Computed values

rhombohedral SrNbN2 (space group R-3m) was studied in r2SCAN, where its net moment equals 0.00 μB/atom.
Within r2SCAN, tetragonal Sr2ScTaO6 (space group I4/m) is found to have a net moment of 0.00 μB/atom.
orthorhombic thallium calcium bromide (space group Cmcm) was studied in r2SCAN, where its net moment equals 0.00 μB/atom.
Within r2SCAN, orthorhombic TaNbN2F2 (space group Pmm2) is found to have a net moment of 0.00 μB/atom.
monoclinic CaHSeI (space group C2/m) was studied in r²SCAN+rVV10, where its net moment equals 0.00 μB/atom.
cubic Li2TbAl (space group Fm-3m) was studied in PBEsol (remark: 4f moments left out), where its net moment equals 0.00 μB/atom.
tetragonal Cs2PdCl2F4 (space group I4/mmm) was studied in r2SCAN, where its net moment equals 0.00 μB/atom.
Within r2SCAN, orthorhombic Sc2Ir (space group Pnma) is found to have a net moment of 0.00 μB/atom.
Within r2SCAN, K2TlCl3 (space group Cmmm) is found to have a net moment of 0.00 μB/atom.
orthorhombic CsGaGe2O6 (space group C2221) was studied in r2SCAN, where its net moment equals 0.00 μB/atom.
orthorhombic MgS2 (space group Ibam) was studied in r²SCAN+D3, where its net moment equals 0.00 μB/atom.
tetragonal lithium calcium germanate (space group I-42m) was studied in HSE06, where its net moment equals 0.00 μB/atom.